Computed values

Formula; Space group; System; Theory; Result; observed
Hf2ZrGeO8; Pmm2; -; MACE-MPA-0 (machine-learned potential); cell volume per atom 11.2 Å³/atom; -
ordered Sn0.2Si0.8C; R3m; biaxial ε_∥ = +1.2%, (11-20) plane; PET-OMAD-S+D3(BJ) (machine-learned potential); "E(ε) − E(0) 4.793 meV per atom; ⟨σ_∥⟩ (tension positive) 5.600 GPa"; -
GaScAl2O6; Pmma; Pmma-type order, 33% pairs of dissimilar atoms; r2SCAN; "density 4.696 g/cm^3; mean nearest-neighbour distance 1.876 Å; a 5.158 Å; b lattice parameter 7.479 Å; lattice parameter c 4.852 Å"; -
FeSe; -; sheet, -1.5% equibiaxial in-plane strain; PET-OMat-S (machine-learned potential); "E(ε) − E(0) 3.799 meV per atom; mean in-plane 2D stress (positive = tensile) -1.259 N/m"; -
AlRh2; I4/mmm; -; PBEsol; softest optical mode frequency at q = 0 (negative if unstable) 121.0 1/cm; -
Mg3GeO4; Cm; at 9 GPa; GW (G0W0 from PBE); calculated band-gap energy 3.62 eV; -
L12 Pt3Sn; Pm-3m; -; MACE-MPA-0 (machine-learned potential); softest optical mode frequency at q = 0 (negative if unstable) 81.45 1/cm; -
Be2Zn2S3Se; P3m1; -; PBE; "softest optical mode frequency at q = 0 (negative if unstable) 51.23 1/cm; average ε_∞ 5.875; mean long-wavelength refractive index 2.424; birefringence (n_e − n_o) 0.032"; -
Pb3ZrPtS7; I4mm; -; MACE-MPA-0 (machine-learned potential); cell volume per atom 25.2 Å³/atom; -
HfO2; P42/nmc; biaxial ε_∥ = +1%, (001) plane; rVV10; calculated band-gap energy 4.46 eV; unstrained HfO2 (monoclinic, P21/c): band gap = 5.7 eV
InGaAl2O6; Cm; uniaxial [100] strain of -3%; SevenNet-0 (machine-learned potential); "E(ε) − E(0) 2.139 meV per atom; applied uniaxial stress (σ > 0 for tension) -1.551 GPa"; -
SrCdAlSi2; P3m1; -; MACE-MPA-0 (machine-learned potential); formation energy -0.16 eV atom⁻¹; -